Calculated properties

Formula, Symmetry, Case, Functional, Remark, Result, experiment
LiBa2B5O10, P21/m, electrons, HSE06 with spin–orbit coupling, -, absolute Seebeck coefficient S(T = 300 K) at doping level N = 1e+18 cm⁻³ -458 μV/K; absolute Seebeck coefficient S(T = 300 K) at doping level N = 1e+19 cm⁻³ -264 μV/K; absolute Seebeck coefficient S(T = 300 K) at doping level N = 1e+20 cm⁻³ -100 μV/K; absolute Seebeck coefficient S(T = 300 K) at doping level N = 1e+21 cm⁻³ -41 μV/K, -
alpha-SnSe, Pnma, electrons, HSE06 with spin–orbit coupling, -, absolute Seebeck coefficient S(T = 300 K) at doping level N = 1e+18 cm⁻³ -367 μV/K; absolute Seebeck coefficient S(T = 300 K) at doping level N = 1e+19 cm⁻³ -180 μV/K; absolute Seebeck coefficient S(T = 300 K) at doping level N = 1e+20 cm⁻³ -81 μV/K; absolute Seebeck coefficient S(T = 300 K) at doping level N = 1e+21 cm⁻³ -36 μV/K, -
Ag2MgGeS4, I-4, -, r2SCAN meta-GGA, -, electron Fröhlich coupling constant 0.502; electron polaron binding energy 18 meV; polaron effective mass m*_p (electron) 0.25 m_0; average LO phonon energy 37 meV, -
triclinic BaNiP2O7, P-1, -, r2SCAN+U, -, theoretical VBM–CBM gap 3.91 eV, -
La3Ge3Cl2, C2/m, electrons, HSE06 with spin–orbit coupling, -, absolute Seebeck coefficient S(T = 600 K) at doping level N = 1e+18 cm⁻³ -16 μV/K; absolute Seebeck coefficient S(T = 600 K) at doping level N = 1e+19 cm⁻³ -16 μV/K; absolute Seebeck coefficient S(T = 600 K) at doping level N = 1e+20 cm⁻³ -15 μV/K; absolute Seebeck coefficient S(T = 600 K) at doping level N = 1e+21 cm⁻³ -12 μV/K, -
hexagonal SiP2O7, P63/m, -, r2SCAN meta-GGA, without LO-TO splitting, ω_max(Γ) 1289 cm⁻¹, "SiP2O7 (cubic, Pa-3): highest zone-centre phonon 1234 cm⁻¹ (polycrystal, Ag mode, Raman spectroscopy)"
monoclinic Ag2As3, C2/m, electrons, HSE06 with spin–orbit coupling, -, peak τ-scaled power factor σS²/τ at room temperature under the constraint abs(S) ≥ 100 μV K⁻¹ 11 ×10¹⁰ W/(m K² s), -
AgAlSnTe4, I-4, holes, HSE06 with spin–orbit coupling, -, absolute Seebeck coefficient S(T = 900 K) at doping level N = 1e+18 cm⁻³ 581 μV/K; absolute Seebeck coefficient S(T = 900 K) at doping level N = 1e+19 cm⁻³ 406 μV/K; absolute Seebeck coefficient S(T = 900 K) at doping level N = 1e+20 cm⁻³ 239 μV/K; absolute Seebeck coefficient S(T = 900 K) at doping level N = 1e+21 cm⁻³ 114 μV/K, -